{"formula": "TaWMo2", "sg": "Immm", "case": "(010)-oriented surface, 4.5 Å thick layer", "xc": "DFT (LDA)", "calculated band gap [eV]": 0.00}
{"formula": "Pu (plutonium)", "sg": "Fddd", "case": "(100)-oriented surface, 9.6 Å thick layer", "xc": "r2SCAN+SOC", "calculated band gap [eV]": 0.00, "experimental value": "bulk Pu (γ, orthorhombic, Fddd): band gap = 0 eV (metallic, no gap)"}
{"formula": "CoPd2", "sg": "Immm", "case": "(001) surface, 4.0 Å film", "xc": "DFT-PBEsol", "calculated band gap [eV]": 0.00}
{"formula": "arsenopyrite-type FeAsSe", "xc": "DFT-HSE06", "calculated band gap [eV]": 1.73, "experimental value": "band gap = 0.6 eV (arsenopyrite type, ceramic, thermal gap, from resistivity at 600-900 K, resistivity vs temperature)"}
{"formula": "ScGa2AlO6", "sg": "C2/c", "xc": "B1WC", "calculated band gap [eV]": 4.65}
{"formula": "SrNi4P2", "sg": "P42/mnm", "case": "(001)-oriented surface, 7.0 Å thick layer", "xc": "DFT-HSE06", "calculated band gap [eV]": 0.00}
{"formula": "Ta4Ru", "sg": "I4/m", "case": "(100) surface, 7.2 Å film", "xc": "DFT-HSE06", "calculated band gap [eV]": 0.00}
{"formula": "K2HOCl", "sg": "P21/m", "case": "(010)-oriented surface, 8.3 Å thick layer", "xc": "TM", "calculated band gap [eV]": 3.25}
{"formula": "SrScAgTe3", "sg": "Cmcm", "xc": "r2SCAN+rVV10", "calculated band gap [eV]": 0.70}
{"formula": "Ti8CuNi2Pt", "sg": "I4/mmm", "xc": "BEEF-vdW", "calculated band gap [eV]": 0.00}
{"formula": "YScPd2", "sg": "P4/mmm", "xc": "DFT-r2SCAN", "calculated band gap [eV]": 0.00}
{"formula": "GaAl2As3", "sg": "Pmn21", "case": "(100)-oriented surface, 8.0 Å thick layer", "xc": "DFT-HSE06", "calculated band gap [eV]": 1.75}
{"formula": "BaAu2GaGe", "sg": "P4/nmm", "case": "(100)-oriented surface, 9.2 Å thick layer", "xc": "HSE12s+SOC", "calculated band gap [eV]": 0.00}
{"formula": "V5Cr3", "sg": "P4/mmm", "case": "(110)-oriented surface, 6.1 Å thick layer", "xc": "DFT-PBEsol", "calculated band gap [eV]": 0.00}
{"formula": "InAl5", "sg": "P4/mmm", "case": "(110)-oriented surface, 10.4 Å thick layer", "xc": "GAM", "calculated band gap [eV]": 0.00}
{"formula": "NaTiS2 (sodium titanium disulfide)", "case": "(11-20) surface slab, approximately 10 Å thick, with Ag on the outermost Na sites", "xc": "HSE12", "calculated band gap [eV]": 0.00}